Compound, Symmetry, Functional, Remark, Formation energy [eV/atom]
Cu₂O₂Pb₂S₂Zn, "I4/mmm, tetragonal", DFT-HSE06, -, -0.7
3R β-CCuNS, "R3m, rhombohedral", DFT-r2SCAN, -, 0.1
Ir₂La₂LiMgSi₄, "C222, orthorhombic", PET-OMat-S (machine-learned potential), -, -0.7
Al₂CoMnPd₂Ti₂, "P4̄m2, tetragonal", DFT-PBEsol, -, -0.6
Ge₃Si₆Sn, "Imm2, orthorhombic", optPBE-vdW, -, 0.1
Mn₂N, "P3̄1m, trigonal", MACE-MPA-0 (machine-learned potential), -, -0.4
AlLa₄Zn₂, "R3̄m, rhombohedral", DFT-PBEsol, -, -0.2
Mg4PtPd2Ag, R-3m, DFT-PBEsol, -, -0.6
HfMoW2Si4, Pmmm, vdW-DF-cx, doubtful: it includes the strain energy of another functional's geometry, -0.1
AuLuO₂, "R3̄m, rhombohedral", vdW-DF-C09, -, -2.3
Mg2BeCd2HgS6, Pm, PET-OMat-S (machine-learned potential), -, -0.8
C₂Cr₂MoV, "Pm, monoclinic", SevenNet-l3i5 (machine-learned potential), -, -0.2